We ran r2SCAN with HSE06 band edges + a polaron self-interaction correction on Ga substituting for Dy ($\mathrm{Ga_{Dy}}$) in dysprosia (Ia$\bar{3}$) (Wyckoff 8a site, 6-fold coordinated by O, mean neighbour distance 2.28 Å) (remark: the host's gap may be too narrow; the carriers probably lie mostly on the host's atoms; 4f levels left out) and found that its trap level E$_t$ − E$_v$ (+1/0) is 0.88 eV and its trap depth E$_c$ − E$_t$ (+1/0) is 4.57 eV.

We ran ωB97X-D3(BJ) on the gas-phase silylation Pt(acac)2 + SiH4 → Pt(SiH3)(acac) + Hacac (Hacac: acetylacetone (enol), acac: acetylacetonate) (remark: a species has a lower, rearranged form) and found that its length of the newly formed Pt–Si bond in the first product is 2.13 Å, its Pt-Si Mayer BO (bond formed, product 1) is 1.51 and its Hirshfeld charge of Pt in the first product is 0.11 e.

We ran r2SCAN+rVV10//rev-vdW-DF2 on CH$_3$CH(CH$_3$)N on the Ni/Si-terminated (111) surface of NiSi (remark: the same calculation in rev-vdW-DF2 missed its lab check) and found that its formation energy relative to CH$_4$(g), NH$_3$(g) and H$_2$(g) is 1.24 eV.

When 1,3-dimethylimidazol-2-ylidene adsorbed on Si(100)-(2×1), with one H on each dimer atom (undissociated, 0.85 molecules/nm²) is calculated with r2SCAN+rVV10, the surface preparation energy (distortion to the adsorption geometry) is 0.05 eV, the ΔE$_{def}$ of the adsorbate is 0.01 eV, the ΔE$_{int}$ of the deformed adsorbate and slab is -0.48 eV and the dispersion component of the adsorption energy from the nonlocal correlation functional is -0.28 eV.

We ran HSE06 (relaxed in HSE06) on a single H2O inserted as an intact molecule or an OH pair into a low-density (4.75 g/cm³) a-InGaZnO$_4$ model (Fermi level at the conduction band minimum, against water vapour) (remark: a learned potential made the glass; not checked against measurements, and a related check on crystals missed; without dispersion) and found that its standard deviation over sites beside voids of the formation energy (charge 0, as two hydroxyls) is 0.41 eV and its standard deviation over sites beside voids of the formation energy (charge 0, as a whole molecule) is 0.22 eV.

We ran ωB97M-V//r2SCAN+rVV10 on C$_2$H$_6$ adsorbate on a dried a-SiO$_2$ slab with strained, exposed Si and 1.4 free OH groups/nm² (undissociated, 0.69 molecules/nm²) (remark: the same calculation in r2SCAN+rVV10 missed its lab check; one small patch, and a learned potential made the glass; the surface is metastable, as it has a lower form) and found that its E$_{slab}$+ads − E$_{slab}$ − E$_{ads}$,free is -0.37 eV.

When randomly distributed Re_Al substitutional defects in Re$_2$Al (I4/mmm) (c = 6.2/100 per lattice site, or 19% relative to Al sites only) is calculated with r2SCAN on PBEsol geometries, the g(E$_F$), electronic density of states per atom at the Fermi level is 0.42 states/(eV atom).

When a (100) superlattice of rutile TiO2 and ZrO2 (3 and 3 cation planes in turn, stress-free, space group P2) is calculated with DD-PBE0 on r2SCAN+rVV10 geometries (remark: not checked against measurements), the computed VBM–CBM gap is 3.80 eV.

We ran HSE06 on a defect pair of C substituting for Al and a missing Al atom ($\mathrm{C_{Al}}$–$\mathrm{v_{Al}}$) in alpha-aluminum oxide (R$\bar{3}$c) (charge -1, spin 1/2, about C1 symmetry, nucleus: Al with 6 O at 1.80 to 2.05 Å, 1.94 Å from the atom with the most spin) (remark: the isotropic part lacks core polarization) and found that its isotropic component of the aluminum-27 hyperfine interaction is -19.7 MHz and its axial part b of the aluminum-27 hyperfine interaction (A∥ = A$_{iso}$ + 2b) is 1.02 MHz.

We ran ωB97M-V/SMD//B3LYP-D4 on the hydrolysis of the Si–O bond of Si(OSiH$_3$)$_2$(CH$_3$)-OSiH$_3$ (a low-k organosilicate cluster model) in aqueous solution (in neat water with 3 additional explicit waters, associative route) (remark: this method missed its lab check) and found that its G(reactant complex) − G(separated reactants) at 25 °C is 25.8 kJ/mol, its free energy of TS1 with respect to the isolated reactants at 25 °C (Si–O formation with 2 H transfers) is 113.4 kJ/mol, its ΔG for forming the first intermediate, an adduct, from the separate reactants at 25 °C is 106.8 kJ/mol, its Gibbs energy ΔG of the 2nd intermediate (addition complex) relative to the infinitely separated reactants at 25 °C is 98.1 kJ/mol, its Gibbs free energy of the third transition state (Si–O cleavage with 3 H transfers) relative to the separated reactants at 25 °C is 109.8 kJ/mol and its free energy of the product complex with respect to the isolated reactants at 25 °C is 30.2 kJ/mol.

We ran scalar-relativistic PBE0 on the Ar + Br system (two neutral atoms in free space) (zero of energy at infinitely separated atoms, lowest electronic state obtained) (remark: not checked against measurements) and found that its energy relative to the separated atoms at R = 0.5 Å is 1213.5 eV, its energy relative to the separated atoms at R = 0.6 Å is 681.3 eV, its energy relative to the separated atoms at R = 0.7 Å is 420.2 eV, its energy relative to the separated atoms at R = 0.8 Å is 275.6 eV, its energy relative to the separated atoms at R = 0.9 Å is 185.0 eV and its energy relative to the separated atoms at R = 1 Å is 124.3 eV.

When H at a vacancy trap on the N sublattice of TiAlN$_2$ (I4$_1$/amd) (H next to 3 Ti and 3 Al, including the vacancy's formation, H taken from H2 gas, removed N referred to the pure element) is calculated with r2SCAN+rVV10 on rescaled r2SCAN geometries (remark: not checked against measurements), the solution energy E$_{sol}$ excluding zero-point energy is 4.32 eV and the ZPE-corrected solution energy (ZPE from r2SCAN) is 4.34 eV.

We ran binary-encounter-Bethe (BEB) theory on Hartree-Fock orbitals with an ωB97M-V threshold on gaseous Ir(OAc)2 (name: bis(acetato)iridium) (remark: not checked against measurements; Hartree-Fock's electronic state may differ from DFT's) and found that its maximum total electron ionization cross section σ$_{max}$ is 18.8 Å² and its peak position of the electron-impact ionization cross section is 89 eV.

When the reaction C2H5S* → C2H5* + S* at a full inhibitor layer of ethanethiol (bound by EtSH → C2H5S* + ½ H2; 6.1 per nm²) on clean (111) surface of copper (surface cell area 1.48 nm²) is calculated with transition-state theory on rev-vdW-DF2//r2SCAN+rVV10 (remark: r2SCAN+rVV10 missed its lab check on layers' densities and losses; a higher saddle may lie on the way; a surface atom is also pulled from its site), the decadic logarithm of the rate constant for the forward step in s⁻¹ at 250 °C is 2.6.

When N substituting for O ($\mathrm{N_{O}}$) in ferroelectric orthorhombic hafnia (charge +2, spin 1/2, on the O site with 3 Hf at a mean 2.10 Å, about C1 symmetry, nucleus: Hf with 7 O at 2.08 to 2.28 Å, 3.08 Å from the atom with the most spin) is calculated with r2SCAN on HSE06 geometries (remark: the electron may be partly the host's own), the N↑ − N↓ in the atom's Voronoi cell is 0.009 electrons.

We ran r2SCAN-D4/SMD//B3LYP-D4 with no outer waters on F⁻ coordination to aqueous [CoF(H$_2$O)$_5$]²⁺ forming [CoF$_2$(H$_2$O)$_4$]⁺ and releasing H$_2$O (remark: the same calculation in ωB97M-V/SMD missed its lab check; the method's mean absolute error on like measurements is 8.8 log units) and found that its log stability constant (log₁₀ K) at 25 °C is 20.0.

When the gas-phase reaction BMe(OH)2 → B(OH)2 + Me is calculated with r2SCAN-D4//PBE0-D3(BJ) (remark: not checked against measurements), the enthalpy of bond dissociation at 298 K is 407.8 kJ/mol.

When the reaction IrCl(CO)3* + Zn(C2H5)* → Zn(C2H5)Cl* + Ir(CO)3* on Ir(111) is calculated with RPBE//rev-vdW-DF2 (remark: this method puts whole depositions too far uphill; a bond is so stretched that an adsorbate may be little more than its pieces), the ΔE$_{rxn}$ (species adsorbed separately) is -0.21 eV.

When gaseous SiH2(NiPr2) (name: (diisopropylamido)dihydridosilicon) is calculated with binary-encounter-Bethe (BEB) theory on Hartree-Fock orbitals with an ωB97M-V threshold (remark: not checked against measurements), the Maxwellian electron-impact ionization rate coefficient at T$_e$ = 2 eV is 8.9e-16 m³/s, the Maxwellian electron-impact ionization rate coefficient at T$_e$ = 3 eV is 5.1e-15 m³/s, the Maxwellian electron-impact ionization rate coefficient at T$_e$ = 5 eV is 2.9e-14 m³/s and the Maxwellian electron-impact ionization rate coefficient at T$_e$ = 10 eV is 1.5e-13 m³/s.

When the reaction Zn(dmae)2* + 2 H* (on O) → Zn vacancy holding 2 H + Zn(dmae)2(g) (dmae = 2-dimethylaminoethoxide) at a top Zn atom (originally bonded to 3 O) on clean (10$\bar{1}$0)-oriented slab of wurtzite ZnO (1.34 nm² supercell) is calculated with r2SCAN+rVV10 (remark: not checked against measurements; crowded by its periodic images), the etch product desorption energy is 4.69 eV.

We ran LAK on Li$_2$MgTl (Fm$\bar{3}$m) (r2SCAN-relaxed structure) and found that its v$_F$ (Fermi-surface average) is 11.2 ×10⁵ m/s.

We ran scalar-relativistic Hartree-Fock on the Al + Zn system (two neutral atoms in free space) (different orbitals for different spins, lowest state found) (remark: unlike r2SCAN's) and found that its net number of unpaired spins at a separation of 1.6 Å is 3 and its net number of unpaired spins at a separation of 1.8 Å is 3.

When a Zn atom (bonded to 4 O at 1.87 to 2.11 Å) in gallium zinc oxide (amorphous, 1 Ga per 5 Zn) (non-defective cell, melt-quench realization 2) is calculated with r2SCAN with semicore states (remark: such values missed their lab check; a learned potential made the glass; the sign means little, as η is near 1), the ⁶⁷Zn C_Q is -22.9 MHz.

When 4H-elemental silver is calculated with r2SCAN (remark: not checked against measurements), the product of bulk resistivity and electron mean free path for current along a, with constant mean free path is 8.49 ×10⁻¹⁶ Ω m², the product of bulk resistivity and electron mean free path for current along c, with constant mean free path is 8.82 ×10⁻¹⁶ Ω m² and the orientation-averaged ρ₀λ figure of merit in the constant-mean-free-path approximation is 8.60 ×10⁻¹⁶ Ω m².